{"compound": "Ti4PtGa", "space_group": "I422, tetragonal", "system": "under biaxial strain of +0.8% in the (110) plane", "method": "r2SCAN meta-GGA", "V/N [Å³/atom]": 17}